Simulation summary

## MnFeCo2Ni4 (space group P-4m2)
PET-OMat-S (machine-learned potential) results
lowest zone-center optical phonon frequency (negative if imaginary): 159.0 cm-1